triclinic Cu2CdSnTe4 (P1, no. 1) by r²SCAN → formation enthalpy -0.2 eV per atom
W2ReS6 (P-6m2) by HSE06+D3(BJ) (remark: doubtful: it includes the strain energy of another functional's geometry) → formation enthalpy -0.8 eV per atom
tetragonal NdAuIn3 (I4mm, no. 107) by PBEsol → formation enthalpy -0.5 eV per atom
monoclinic Al2B6P2Sb5As (Cm, no. 8) by MS-B86bl (remark: doubtful: it includes the strain energy of another functional's geometry) → formation enthalpy 0.3 eV per atom
hexagonal SrAg3 (P63/mmc, no. 194) by LDA → formation enthalpy -0.2 eV per atom
triclinic AgAuIn2Te8 (P-1, no. 2) by LDA (remark: doubtful: it includes the strain energy of another functional's geometry) → formation enthalpy -0.1 eV per atom
trigonal BaNbSbO6 (P312, no. 149) by LDA (remark: doubtful: it includes the strain energy of another functional's geometry) → formation enthalpy -2.6 eV per atom
hexagonal Sc3Ir2Cd3 (P-62m, no. 189) by MACE-MPA-0 (machine-learned potential) → formation enthalpy -0.6 eV per atom